Simulation summary

## baddeleyite-type HfO2, S on the O site next to the O vacancy, first O site 3-coordinate by Hf, mean 2.08 Å, second O site 3-coordinate by Hf, mean 2.08 Å, spin-only moments 1 μB (charge +3) and 0 μB (charge +2), charge +2 in a higher-lying local minimum
HSE06 results
remark: it has rearranged away from the named sites; one charge is never the lowest (negative U); such values missed their lab check
emission bandwidth at 0 K for electron capture by a center of charge +3: 0.57 eV

## dissociation of adsorbed (CH3)2NNH2 to adsorbed N(CH3)2 and NH2 on the Mo(110) surface with C6H6 preadsorbed at a coverage of 1.7 nm⁻², A = 1.75 nm²
rev-vdW-DF2 results
remark: this method missed its lab check on clean surfaces' barriers; any barrier to entering the layer is left out
transition-state energy referenced to the vapor-phase reactant: -1.13 eV

## Cr diffusion along the [1-210] symmetric tilt boundary with a (10-12) boundary plane in hcp Ru
PBEsol results
remark: the same calculation in r2SCAN missed its lab check; may depend on the cell's width
activation energy difference relative to bulk diffusion, along the easiest direction: -1.30 eV
activation energy in the easiest direction minus the bulk value, plus the segregation energy: -1.82 eV

## diamond(111), with one H on each top C atom, etch step (*C)3CH + I(g) → (*C)3C• + HI(g) (I• taking H), 0.88 nm² cell
HSE06-D3(BJ)//r²SCAN+rVV10 results
remark: this method missed its lab check on barriers; its electronic state is in doubt; no saddle was found; semilocal DFT tends to lower or remove radicals' barriers; the gas has taken charge in one state, which semilocal DFT tends to put too low
barrier height measured from the adsorbed state: 1.62 eV

## initially bare rutile SnO2(110), after adsorbing 4.7 HBr per nm², 1.29 nm² cell
HSE06//r²SCAN+rVV10 results
remark: its electronic state is in doubt; sensitive to the slab's thickness
vacuum level offset between the modified and unmodified surfaces (modified minus unmodified), referenced to the bulk-like region of the slab: -0.09 eV

## the reaction Al(N(CH3)2)F* → AlF* + N(CH3)2* on Al-terminated NiAl(100)
r²SCAN+rVV10//rev-vdW-DF2 results
remark: this method puts whole depositions too far uphill
surface reaction energy ΔE, each adsorbate in its own cell: -0.11 eV

## α-Al2O3 in R-3c, no. 167, N on the O site next to an interstitial Cu atom, charge 0, C1 symmetry, local vibrational mode: the only one
HSE06 at r²SCAN's lattice results
remark: its lab check passed, but had no case like this; may lie within the host's longitudinal optical band
harmonic frequency ω: 895 cm-1

## amorphous La2O3 network, reaction La-O + NH3 → La-NH2 + H-O of one molecule with one La-O bond, at one 2.34 Å bond picked as typical, with the attacked La bonded to 7 O, and the leaving O to 4 La at angles of 96°, 102° and 102° to the bond, with the molecule beside it, before it reacts
r²SCAN+rVV10 results
remark: a learned potential made the glass; other bonds change too
La(attacked)–O(leaving) distance: 2.32 Å
distance between the attacked La and the N of the molecule: 3.54 Å
distance of the transferred hydrogen atom from the molecule's nitrogen atom: 1.05 Å
distance between the leaving-group oxygen and the transferring hydrogen: 3.29 Å

## gas-phase proton-transfer reaction SiF3NH2 + NH3 → SiF2(NH2)2 + HF
ωB97M-V//ωB97X-D3(BJ) results
Eckart tunneling correction factor for the highest transition state at 100 °C: 1.4
Eckart tunneling correction factor for the highest transition state at 200 °C: 1.2
Eckart tunneling correction factor for the highest transition state at 300 °C: 1.2
Eckart tunneling correction factor for the highest transition state at 400 °C: 1.1

## amorphous oxide with a metal composition of In:Ga:Zn = 2:1:3, In atom (bonded to 6 O; 3.90 Å from the defect) at an O vacancy (charge +2; the missing O was bonded to 1 In and 3 Zn; nearest metals Zn at 1.9 Å, Zn at 2.1 Å, In at 2.5 Å, Zn at 2.6 Å and Zn at 3.1 Å)
LAK on r²SCAN geometries results
remark: such values missed their lab check, which had only other elements; a learned potential made the glass
C_Q(¹¹⁵In): -180 MHz

## CH3 adsorbed on Ni-terminated δ-Ni2Si(100) (axes b < a < c) precovered with 7.6 CH3 per nm², A = 1.05 nm²
optB88-vdW//rev-vdW-DF2 results
remark: the same calculation in rev-vdW-DF2 missed its lab check on clean surfaces; the layer rearranges into a higher form than its reference, and a lower one may exist; the search may have missed a lower arrangement of the layer
adsorption energy (negative values indicate binding): -0.92 eV
E_ads − E_ads(clean surface), positive if weaker: 1.18 eV

## RuAl(110) (clean surface), C atom (bonded to H and 2 C, and to Ru of the surface) of intact adsorbed (2,4-dimethylpentadienyl)(ethylcyclopentadienyl)ruthenium, surface concentration Γ = 1.00 nm⁻²
r²SCAN on r²SCAN+rVV10 geometries results
remark: partly dissociated, with a bond stretched by over 18%
C Bader charge (ground state): -0.15 e
QTAIM charge of C in the presence of the core hole, including the hole's charge: -1.14 e
change in adsorbate Bader electron population from the ground state to the core-hole state (overestimates electron transfer): 0.91

## amorphous Si2N2O with 1.7 NH2, 3.4 OH and 3.4 NH per nm², C atom (in CO; bonded to O, and to N and Si of the surface) of reacted CO (turned into CH2NO (with NH2 from the slab, on Si)), coverage 0.85 per nm²
PBEsol ΔSCF on r²SCAN+rVV10 geometries results
remark: its lab check passed, but had no case like this; one small patch, and a learned potential made the glass; the surface is metastable, as it has a lower form; other products may be lower; less sure, as electrons probably drifted into a level that the hole pulls down
C 1s core-level binding energy (CLBE, from the surface's pre-adsorption vacuum level, aligned to one measured peak): 292.26 eV

## 2-atom manganese cluster supported on monolayer PtSe2 in the 1T phase, lowest-energy flat-lying configuration
r²SCAN+rVV10 results
remark: the flat form isn't level
r_min(Mn-Mn) within the cluster: 2.98 Å
min. distance to a surface selenium atom: 2.44 Å
Q_Bader of the cluster: 1.99 e
μ_spin(cluster), Hirshfeld: 0.6 Bohr magnetons
cluster–substrate binding energy excluding the relaxation of the detached cluster (positive = bound): 3.99 eV

## bilayer heterojunction with a PtS2 top layer and a polar CuBiP2S6 bottom layer, √3×√3 overlayer rotated by 30° on a 1×1 polar layer strained to match it, the polar layer's out-of-plane polarization pointing away from PtS2, which sits on the face lacking Cu
optB86b-vdW results
remark: not checked against measurements
VB edge position relative to E_vac on the upper side: -6.309 eV
conduction-band minimum (CBM) measured from the upper-surface vacuum level: -4.752 eV

## zincblende Si0.5Ge0.5, Cr on the Si site, an ordered alloy, charge -1, spin 3/2, about C3v symmetry, nucleus: Ge with 3 Si at 2.37 to 2.40 Å and 1 Cr at 2.46 Å, 2.46 Å from the atom with the most spin, mean of 3 alike
PBEsol on HSE06 geometries results
remark: may be spin-contaminated; the isotropic part lacks core polarization
⁷³Ge Fermi contact hyperfine interaction: 18.1 MHz
uniaxial part (A∥ − A_iso)/2 of the Ge-73 hyperfine tensor: 1.50 MHz